First-principles data

At the HSE06 level, $\mathrm{P_{C}}$-$\mathrm{Mg_{Si}}$ in 4H-SiC (P6$_{3}$mc) (4H polytype, q = +1, S = 1, C(k)–Si(k) pair, ≈Cs point group) shows an integrated spin density summed over all C sites of 1.66 electrons, an integrated spin density summed over all Mg sites of 0.10 electrons, an integrated spin density summed over all P sites of 0.14 electrons and an integrated spin density summed over all Si sites of 0.10 electrons.
According to DD-PBE0 on HSE06 geometries, S on C's site next to interstitial C in C (Fd-3m) (charge +1, spin 1/2, about C1 symmetry) has an integrated spin density summed over all C sites of 0.99 electrons and an integrated spin density summed over all S sites of 0.01 electrons.
According to r2SCAN on HSE06 geometries, C on O's site next to F on O's site in HfZrO4 (Pc) (polar orthorhombic phase, Hf and Zr in alternate (001) planes, charge -2, spin 1/2, on the O site with 1 Hf and 2 Zr at a mean 2.11 Å and the O site with 2 Hf and 2 Zr at a mean 2.19 Å, about C1 symmetry) has an integrated spin density summed over all C sites of 0.00 electrons, an integrated spin density summed over all F sites of 0.02 electrons, an integrated spin density summed over all Hf sites of 0.14 electrons, an integrated spin density summed over all O sites of 0.29 electrons and an integrated spin density summed over all Zr sites of 0.56 electrons.